Computed values

1. gas-phase ion-pair formation e⁻ + Mo(NMe2)3 → Mo(NMe2)2⁻ + NMe2⁺ (rearranged) + e⁻: B2GP-PLYP-D3(BJ)//ωB97X-D3(BJ) (remark: not checked against measurements; spin-contaminated) reaction threshold energy from thermochemistry at 0 K 8.58 eV
2. Cl atom loss on electron ionization of gaseous Nb(CF3)Cl4 leaving a rearranged Nb(CF3)Cl3⁺ cation and 2 free electrons: PBE0-D3(BJ)//ωB97X-D3(BJ) (remark: not checked against measurements) reaction threshold energy from thermochemistry at 0 K 11.20 eV
3. gas-phase dissociative ionization e⁻ + Co(acac)(C4H6) → Co(acac) + 1,3-C4H6⁺ + 2 e⁻, acac: acetylacetonato, ligand: butadiene: r2SCAN-D4//ωB97X-D3(BJ) (remark: not checked against measurements) reaction threshold energy from thermochemistry at 0 K 11.04 eV
4. the gas-phase dissociative ionization e⁻ + TiCp(NH2)2 → TiCp(NH2)⁺ + NH2 + 2 e⁻: CCSD(T)//ωB97X-D3(BJ) (remark: not checked against measurements) reaction threshold energy from thermochemistry at 0 K 10.06 eV
5. gas-phase dissociative electron attachment e⁻ + NbF4(OiPr) → NbF3(OiPr) + F⁻: PBE0-D3(BJ)//ωB97X-D3(BJ) (remark: not checked against measurements) reaction threshold energy from thermochemistry at 0 K 2.05 eV
6. gas-phase ion-pair formation e⁻ + FeCpMe(CO)2 → FeCp(CO)2⁺ + CH3⁻ + e⁻: B2GP-PLYP-D3(BJ)//ωB97X-D3(BJ) (remark: not checked against measurements) reaction threshold energy from thermochemistry at 0 K 9.65 eV
7. gas-phase dissociative electron attachment e⁻ + Hf(NHMe)(NMe2)3 → Hf(NHMe)(NMe2)2 + NMe2⁻: PBE0-D3(BJ)//ωB97X-D3(BJ) (remark: not checked against measurements) reaction threshold energy from thermochemistry at 0 K 3.50 eV
8. gas-phase EI fragmentation WF5(NiPr2) + e⁻ → [NiPr2]⁺ (rearrangement ion) + WF5 + 2e⁻: r2SCAN-D4//ωB97X-D3(BJ) (remark: not checked against measurements) reaction threshold energy from thermochemistry at 0 K 7.91 eV